Within DFT-r2SCAN, interfacial Zr at coincident Cu(111)/3C-SiC(-1-1-1) (C-terminated) (most stable site, one solute atom per 0.72 nm², matched at 13:9 surface cells, rotated by 13.9°, SiC strained by -1.4% and -1.4%) (remark: an idealized interface, with no sites tried inside the SiC) is found to have a shortest Zr-C distance from the solute of 2.25 Å, a shortest Zr-Cu distance from the solute of 2.59 Å, a shortest Zr-Si distance from the solute of 2.76 Å, a Bader charge of the Zr solute of 1.83 e and a Voronoi volume of the Zr solute of 12.2 Å³.